Simulation summary

According to Boltzmann equation in PET-MAD, on a structure that the potential relaxed and DFT didn't, Mg2WMo2O8 in Cmc21 (temperature: 300) has a ratio of coherences' conductivity κ_C to total lattice thermal conductivity at 300 K (Boltzmann equation, machine-learned force field) of 2.01 %, a 4-phonon scattering normalised by total scattering for heat-transporting modes at 300 K (phonon Boltzmann equation, MLFF) of 2.6 %, a phonon mean free path at which the normalized cumulative κ_L reaches 0.5 (BTE with an MLFF, T = 300 K) of 83.2 nm, a MLIP lattice thermal conductivity in the a direction at 300 K from the phonon BTE of 17.35 W/m·K, a BTE-calculated LTC along the b axis at 300 K using a machine-learning force field (MLFF) of 18.52 W/m·K and a lattice thermal conductivity along [001] at 300 K obtained by solving the BTE with MLIP force constants of 8.58 W/m·K. According to Boltzmann equation in PET-MAD, on a structure that the potential relaxed and DFT didn't, FeOs2GaAlSi3 in P-1 (temperature: 300) has a ratio of coherences' conductivity κ_C to total lattice thermal conductivity at 300 K (Boltzmann equation, machine-learned force field) of 7.45 %, a 4-phonon scattering normalised by total scattering for heat-transporting modes at 300 K (phonon Boltzmann equation, MLFF) of 2.6 %, a phonon mean free path at which the normalized cumulative κ_L reaches 0.5 (BTE with an MLFF, T = 300 K) of 64.2 nm, a MLIP lattice thermal conductivity in the a direction at 300 K from the phonon BTE of 5.30 W/m·K, a BTE-calculated LTC along the b axis at 300 K using a machine-learning force field (MLFF) of 5.19 W/m·K and a lattice thermal conductivity along [001] at 300 K obtained by solving the BTE with MLIP force constants of 5.75 W/m·K. According to Boltzmann equation in PET-MAD, on a structure that the potential relaxed and DFT didn't, Cu3Hg2Ga3Sn4Te16 in P-4 (temperature: 300) has a ratio of coherences' conductivity κ_C to total lattice thermal conductivity at 300 K (Boltzmann equation, machine-learned force field) of 5.68 %, a 4-phonon scattering normalised by total scattering for heat-transporting modes at 300 K (phonon Boltzmann equation, MLFF) of 14.6 %, a phonon mean free path at which the normalized cumulative κ_L reaches 0.5 (BTE with an MLFF, T = 300 K) of 59.6 nm, a MLIP lattice thermal conductivity in the a direction at 300 K from the phonon BTE of 1.34 W/m·K, a BTE-calculated LTC along the b axis at 300 K using a machine-learning force field (MLFF) of 1.34 W/m·K and a lattice thermal conductivity along [001] at 300 K obtained by solving the BTE with MLIP force constants of 1.69 W/m·K. According to Boltzmann equation in PET-MAD, on a structure that the potential relaxed and DFT didn't, CuZn2GaS4 in I-4 (temperature: 300) has a ratio of coherences' conductivity κ_C to total lattice thermal conductivity at 300 K (Boltzmann equation, machine-learned force field) of 1.37 %, a 4-phonon scattering normalised by total scattering for heat-transporting modes at 300 K (phonon Boltzmann equation, MLFF) of 19.9 %, a phonon mean free path at which the normalized cumulative κ_L reaches 0.5 (BTE with an MLFF, T = 300 K) of 223.6 nm, a MLIP lattice thermal conductivity in the a direction at 300 K from the phonon BTE of 10.96 W/m·K, a BTE-calculated LTC along the b axis at 300 K using a machine-learning force field (MLFF) of 10.96 W/m·K and a lattice thermal conductivity along [001] at 300 K obtained by solving the BTE with MLIP force constants of 10.28 W/m·K. At the Boltzmann equation in PET-MAD, on a structure that the potential relaxed and DFT didn't level, PbP2N4 in Pna21 (temperature: 300) shows a ratio of coherences' conductivity κ_C to total lattice thermal conductivity at 300 K (Boltzmann equation, machine-learned force field) of 7.09 %, a 4-phonon scattering normalised by total scattering for heat-transporting modes at 300 K (phonon Boltzmann equation, MLFF) of 3.8 %, a phonon mean free path at which the normalized cumulative κ_L reaches 0.5 (BTE with an MLFF, T = 300 K) of 39.7 nm, a MLIP lattice thermal conductivity in the a direction at 300 K from the phonon BTE of 5.02 W/m·K, a BTE-calculated LTC along the b axis at 300 K using a machine-learning force field (MLFF) of 5.05 W/m·K and a lattice thermal conductivity along [001] at 300 K obtained by solving the BTE with MLIP force constants of 5.86 W/m·K. At the Boltzmann equation in PET-MAD, on a structure that the potential relaxed and DFT didn't level, KYTe2 in R3m (temperature: 300) shows a ratio of coherences' conductivity κ_C to total lattice thermal conductivity at 300 K (Boltzmann equation, machine-learned force field) of 2.13 %, a 4-phonon scattering normalised by total scattering for heat-transporting modes at 300 K (phonon Boltzmann equation, MLFF) of 9.7 %, a phonon mean free path at which the normalized cumulative κ_L reaches 0.5 (BTE with an MLFF, T = 300 K) of 17.8 nm, a MLIP lattice thermal conductivity in the a direction at 300 K from the phonon BTE of 3.45 W/m·K, a BTE-calculated LTC along the b axis at 300 K using a machine-learning force field (MLFF) of 3.45 W/m·K and a lattice thermal conductivity along [001] at 300 K obtained by solving the BTE with MLIP force constants of 1.59 W/m·K. According to Boltzmann equation in PET-MAD, on a structure that the potential relaxed and DFT didn't, ThMgAsN in P4/nmm (temperature: 300) has a ratio of coherences' conductivity κ_C to total lattice thermal conductivity at 300 K (Boltzmann equation, machine-learned force field) of 1.97 %, a 4-phonon scattering normalised by total scattering for heat-transporting modes at 300 K (phonon Boltzmann equation, MLFF) of 5.6 %, a phonon mean free path at which the normalized cumulative κ_L reaches 0.5 (BTE with an MLFF, T = 300 K) of 21.7 nm, a MLIP lattice thermal conductivity in the a direction at 300 K from the phonon BTE of 13.36 W/m·K, a BTE-calculated LTC along the b axis at 300 K using a machine-learning force field (MLFF) of 13.36 W/m·K and a lattice thermal conductivity along [001] at 300 K obtained by solving the BTE with MLIP force constants of 1.85 W/m·K. At the Boltzmann equation in PET-MAD, on a structure that the potential relaxed and DFT didn't level, SrGeO3 in Pm-3m (temperature: 300, grain: 20) shows a ratio of coherences' conductivity κ_C to total lattice thermal conductivity at 300 K (Boltzmann equation, machine-learned force field) of 4.81 %, a 4-phonon scattering normalised by total scattering for heat-transporting modes at 300 K (phonon Boltzmann equation, MLFF) of 10.9 %, a phonon mean free path at which the normalized cumulative κ_L reaches 0.5 (BTE with an MLFF, T = 300 K) of 13.3 nm, a MLIP lattice thermal conductivity in the a direction at 300 K from the phonon BTE of 11.21 W/m·K, a BTE-calculated LTC along the b axis at 300 K using a machine-learning force field (MLFF) of 11.21 W/m·K and a lattice thermal conductivity along [001] at 300 K obtained by solving the BTE with MLIP force constants of 11.21 W/m·K. According to Boltzmann equation in PET-MAD, on a structure that the potential relaxed and DFT didn't, MgGeTeO6 in P42nm (temperature: 300, grain: 20) has a ratio of coherences' conductivity κ_C to total lattice thermal conductivity at 300 K (Boltzmann equation, machine-learned force field) of 1.45 %, a 4-phonon scattering normalised by total scattering for heat-transporting modes at 300 K (phonon Boltzmann equation, MLFF) of 2.7 %, a phonon mean free path at which the normalized cumulative κ_L reaches 0.5 (BTE with an MLFF, T = 300 K) of 79.2 nm, a MLIP lattice thermal conductivity in the a direction at 300 K from the phonon BTE of 21.50 W/m·K, a BTE-calculated LTC along the b axis at 300 K using a machine-learning force field (MLFF) of 21.50 W/m·K and a lattice thermal conductivity along [001] at 300 K obtained by solving the BTE with MLIP force constants of 25.98 W/m·K. According to Boltzmann equation in PET-MAD, on a structure that the potential relaxed and DFT didn't, YNb3O6 in P6322 (temperature: 300) has a ratio of coherences' conductivity κ_C to total lattice thermal conductivity at 300 K (Boltzmann equation, machine-learned force field) of 1.68 %, a 4-phonon scattering normalised by total scattering for heat-transporting modes at 300 K (phonon Boltzmann equation, MLFF) of 4.4 %, a phonon mean free path at which the normalized cumulative κ_L reaches 0.5 (BTE with an MLFF, T = 300 K) of 54.7 nm, a MLIP lattice thermal conductivity in the a direction at 300 K from the phonon BTE of 27.44 W/m·K, a BTE-calculated LTC along the b axis at 300 K using a machine-learning force field (MLFF) of 27.44 W/m·K and a lattice thermal conductivity along [001] at 300 K obtained by solving the BTE with MLIP force constants of 13.25 W/m·K. According to Boltzmann equation in PET-MAD, on a structure that the potential relaxed and DFT didn't, CaYSbTe in P4/mmm (temperature: 300) has a ratio of coherences' conductivity κ_C to total lattice thermal conductivity at 300 K (Boltzmann equation, machine-learned force field) of 1.19 %, a 4-phonon scattering normalised by total scattering for heat-transporting modes at 300 K (phonon Boltzmann equation, MLFF) of 13.2 %, a phonon mean free path at which the normalized cumulative κ_L reaches 0.5 (BTE with an MLFF, T = 300 K) of 23.2 nm, a MLIP lattice thermal conductivity in the a direction at 300 K from the phonon BTE of 8.36 W/m·K, a BTE-calculated LTC along the b axis at 300 K using a machine-learning force field (MLFF) of 8.36 W/m·K and a lattice thermal conductivity along [001] at 300 K obtained by solving the BTE with MLIP force constants of 7.62 W/m·K. According to Boltzmann equation in PET-OMat, on a structure that the potential relaxed and DFT didn't, V4O9 in C2221 (temperature: 300) has a ratio of coherences' conductivity κ_C to total lattice thermal conductivity at 300 K (Boltzmann equation, machine-learned force field) of 21.87 %, a 4-phonon scattering normalised by total scattering for heat-transporting modes at 300 K (phonon Boltzmann equation, MLFF) of 29.7 %, a phonon mean free path at which the normalized cumulative κ_L reaches 0.5 (BTE with an MLFF, T = 300 K) of 8.3 nm, a MLIP lattice thermal conductivity in the a direction at 300 K from the phonon BTE of 1.24 W/m·K, a BTE-calculated LTC along the b axis at 300 K using a machine-learning force field (MLFF) of 1.77 W/m·K and a lattice thermal conductivity along [001] at 300 K obtained by solving the BTE with MLIP force constants of 2.07 W/m·K.